Simulation summary

TASK run on interstitial oxygen near the interface between amorphous HfO2 and the underlying amorphous InGaZnO4, 0.5 Å into the amorphous HfO2 from interface 1, bonded to 1 O + 1 Zn at charge +2, bonded to 1 Hf + 1 In + 1 Zn at charge -2 (remark: one site in one model; includes a wider rearrangement of the stack; the defect moves or rebonds away from this site; not converged with the cell's size; its depth differs with its charge; the same calculation in HSE06 missed its lab check) finished: effective correlation energy U (charge -1) = -0.60 eV
DD-PBE0 run on substitutional N at the O site in a-InGaZnO with In:Ga:Zn = 10:1:1, 4-fold O site, pre-defect In–O distances 2.09/2.15/2.26/2.42 Å (remark: a learned potential made the glass; not checked against measurements, and a related check on crystals missed; a single hole may be bound too weakly; one site in one model; includes a lasting rearrangement of the glass) finished: effective correlation energy U = -0.49 eV
HSE06 (relaxed in HSE06) run on peroxide defect formed by hole self-trapping (charge state +2) in low-density a-InGaZnO4 (5.53 g/cm³), on atoms no more than a few Å from an O site at the VB top that originally had one Ga–O bond of 1.83 Å and Zn–O bonds of 1.90 and 1.91 Å (remark: a learned potential made the glass; not checked against measurements, and a related check on crystals missed; one site in one model) finished: effective correlation energy U = 0.04 eV
DFT-HSE06 run on interstitial hydrogen near the interface between amorphous Al2O3 and the underlying amorphous InGa3Zn2O8, on the a-Al2O3 side, 2.6 Å from interface 1, bonds: 1 O at charge +1, 1 Al at charge -1 (remark: one site in one model; this method missed its lab check) finished: effective correlation energy U (charge 0) = -3.49 eV